Task: estimate the r2SCAN result for N guest atoms at the symmetric (101̄1)[12̄10] tilt boundary of hcp Ru (interstitial, 1.52 solute atoms/nm²).
Answer: minimum N-Ru internuclear distance 1.91 angstrom, net Bader charge of the N solute atom -1.06 e and grain boundary expansion relative to the clean boundary, measured along the boundary normal 0.08 angstrom